First-principles data

Compound	Symmetry	System	Method	Remark	Result
In2Sb4Te9	Cm	-	vdW-DF	doubtful: it includes the strain energy of another functional's geometry	ΔEf -0.10 eV per atom
C15 TaV2	Fd-3m, no. 227	Mn-for-Ta substitution, substitution level 1/8	r2SCAN	-	substitution energy E_sub 0.70 eV
Cd5HgS3Se3	Cm	-	LDA	-	orientationally averaged effective hole mass (harmonic average) 0.162 m₀
tetragonal Hf4N5Ti	I4/m, no. 87	(110)-oriented surface, slab thickness = 5.0 Å	SevenNet-l3i5 (machine-learned potential)	-	surface formation energy 2.15 J m-2